Calculated properties

| Crystal | Space group | Case | Theory | Remark | Result | measured |
|---|---|---|---|---|---|---|
| orthorhombic Li2Sr2CTe | Pmn21, #31 | (100) face, 8.2 Å film | HSE06@PBE | - | calculated band gap 0.65 eV | - |
| cristobalite SiO2 | P41212, #92 | - | PBE0@PBE | - | calculated widest gap near the Fermi level 8.322 eV; calculated gap between filled and empty levels 8.322 eV | SiO2 (phase not stated): band gap 9.0 eV (indirect) |
| PbSiGe2 | P3m1 | neutral Ge vacancy (next to 4 Ge), 32-atom cell, from the pure elements | PBEsol | doubtful | defect formation energy 1.92 eV | - |
| hexagonal TaC | P63mc, #186 | (10-10) face, 14.7 Å film | PET-OMat-S (machine-learned potential) | - | surface energy 1.81 J/m2 | TaC (phase not stated): mean surface energy 1.29 J/m² (1373 K) |